Calculated properties

gaseous Co(CO)(NO)(PF3), name: carbonyl(nitrosyl)(trifluorophosphine)cobalt / G0W0@ωB97X-D3(BJ)//ωB97X-D3(BJ) (remark: not checked against measurements; spin-contaminated) / binding energy of occupied level 25 (counted from the highest, with levels of like energy grouped) 22.8 eV / binding energy of occupied level 26 (counted from the highest, with levels of like energy grouped) 35.1 eV / binding energy of occupied level 27 (counted from the highest, with levels of like energy grouped) 35.7 eV / binding energy of occupied level 28 (counted from the highest, with levels of like energy grouped) 38.6 eV / binding energy of occupied level 29 (counted from the highest, with levels of like energy grouped) 40.1 eV
gaseous ZrCl3(hmds), name: (bis(trimethylsilyl)amido)trichlorozirconium / G0W0@ωB97X-D3(BJ)//ωB97X-D3(BJ) (remark: not checked against measurements) / binding energy of occupied level 25 (counted from the highest, with levels of like energy grouped) 38.0 eV
gaseous Co(EtCp)H, name: (ethylcyclopentadienyl)hydridocobalt / G0W0@ωB97X-D3(BJ)//ωB97X-D3(BJ) (remark: not checked against measurements) / binding energy of occupied level 25 (counted from the highest, with levels of like energy grouped) 14.7 eV / binding energy of occupied level 26 (counted from the highest, with levels of like energy grouped) 15.5 eV / binding energy of occupied level 27 (counted from the highest, with levels of like energy grouped) 16.9 eV / binding energy of occupied level 28 (counted from the highest, with levels of like energy grouped) 17.8 eV / binding energy of occupied level 29 (counted from the highest, with levels of like energy grouped) 18.2 eV / binding energy of occupied level 30 (counted from the highest, with levels of like energy grouped) 20.5 eV
gaseous Ni(OH)(Me-amd), name: (N,N'-dimethylacetamidinato)(hydroxo)nickel / G0W0@ωB97X-D3(BJ)//ωB97X-D3(BJ) (remark: not checked against measurements) / binding energy of occupied level 25 (counted from the highest, with levels of like energy grouped) 15.3 eV / binding energy of occupied level 26 (counted from the highest, with levels of like energy grouped) 15.5 eV / binding energy of occupied level 27 (counted from the highest, with levels of like energy grouped) 15.8 eV / binding energy of occupied level 28 (counted from the highest, with levels of like energy grouped) 15.8 eV / binding energy of occupied level 29 (counted from the highest, with levels of like energy grouped) 16.4 eV / binding energy of occupied level 30 (counted from the highest, with levels of like energy grouped) 16.5 eV
gaseous V(iPr)Cl3, name: trichloro(isopropyl)vanadium / G0W0@ωB97X-D3(BJ)//ωB97X-D3(BJ) (remark: not checked against measurements) / binding energy of occupied level 25 (counted from the highest, with levels of like energy grouped) 25.3 eV